Calculated properties

Fe2Ni9Sn (P4/mmm) / DFT-r2SCAN / bulk modulus 200 GPa
Ba2SiO2S2 (P21/m) / DFT-r2SCAN / bulk modulus 44 GPa
monoclinic Ba2ZnGa3 (Cm, monoclinic) / DFT-r2SCAN / bulk modulus 34 GPa
Ga2GeV12S24 (Imm2) / DFT-r2SCAN / bulk modulus 72 GPa